Compound  Case  Theory  Remark  Lowest-energy charge state over the entire Al0.25Ga0.75N bandgap [e]
(V_O + 2F) defect near the interface of Al2O3 with the Al0.25Ga0.75N(0001) substrate  Al2O3/Al0.25Ga0.75N interface #1 (Ga-polar, (0001)), 0.8 Å on the amorphous Al2O3 side  HISS  one site in one model; shallow levels aren't counted  0.00